Simulation summary

At the LAK on r²SCAN geometries level, an O atom (bonded to 3 In and 1 Zn; to 2 In and 1 Zn without the defect; 3.84 Å from the defect) at an O vacancy (charge 0; the missing O was bonded to 4 In; nearest metals In at 1.7 Å, In at 2.4 Å, In at 2.5 Å, In at 2.8 Å and Zn at 3.7 Å) in amorphous In-Zn mixed oxide with a molar In-to-Zn ratio of 2:1 (remark: such values missed their lab check; a learned potential made the glass; includes a lasting rearrangement of the glass) shows an electric quadrupole coupling constant C_Q of the O-17 nucleus of -2.16 MHz.